When Pb5S2Se3 (No. 166) (+0.5% uniaxial strain along [11-20]) is calculated with PET-OMat-S (machine-learned potential), the V/N is 28.8 Å³/atom. We ran LDA on Mg2ZnO3 (P-3m1) (+2.4% biaxial strain in the (0001) plane, other dimensions held) (remark: without LO-TO splitting) and found that its highest phonon wavenumber at q = 0 (without LO–TO splitting) is 599 cm^-1. We ran HSE06 on barium titanate (No. 38) (-2.4% biaxial strain in the (001) plane, other dimensions held) and found that its calculated energy gap is 3.45 eV. As measured, BaTiO3 (P4mm) has a band gap of 3.3 eV (n-type). We ran PBEsol on Cu3AgO2 (No. 166) (at 16 GPa) (remark: without LO-TO splitting) and found that its highest phonon wavenumber at q = 0 (without LO–TO splitting) is 736 cm^-1. When a 2D form of Sn3GeSSe7 is calculated with PBEsol, the directionally averaged hole effective mass (harmonic mean) is 0.341 m_0. When a sheet of CuTe is calculated with r2SCAN, the electron work function is 4.50 eV. We ran PBE on K4SbNbO6 (No. 143) and found that its calculated energy gap is 2.83 eV. We ran PBE on PbSi9 (No. 82) (+1.8% shear strain between [110] and [001]) and found that its calculated energy gap is 0.41 eV. We ran PBEsol on Ga5P2As2Sb (No. 8) and found that its calculated smallest valence-to-conduction band gap at the same k-point is 0.492 eV. When NbWMo2 (Pm) is calculated with PET-OMAD-S (machine-learned potential), the VRH shear modulus G is 87.49 GPa and the Young's modulus E in the Hill approximation is 234.2 GPa. When TaFeS4 (No. 187) (+3% biaxial strain in the (0001) plane) is calculated with PBE+D3(BJ), the total magnetic moment per atom is 0.26 μB per atom. We ran PBE on HfZr2NbO8 (P-4m2) and found that its formation energy per atom is -3.14 eV atom⁻¹. We ran PBEsol on Ni9Fe2Mn (No. 65) and found that its formation energy per atom is -0.09 eV atom⁻¹. When Ge5SSeTe3 (No. 8) (+1% uniaxial strain along [010]) is calculated with PBE, the lattice parameter a is 7.507 Å, the b-axis lattice constant is 4.141 Å, the c-axis lattice parameter is 16.70 Å, the D_calc is 5.520 g/cm3, the average nearest-neighbour interatomic distance is 2.686 Å and the smallest first-neighbour distance of selenium is 2.640 Å. When PtSe (No. 225) is calculated with GFN1-xTB (tight binding), the V/N is 18.7 Å³/atom. We ran Stillinger-Weber (force field) on ZnCd3Se4 (No. 4) (+1% uniaxial strain along [001]) and found that its elastic strain energy is 0.648 meV/atom and its applied uniaxial stress (σ > 0 for tension) is 0.805 GPa.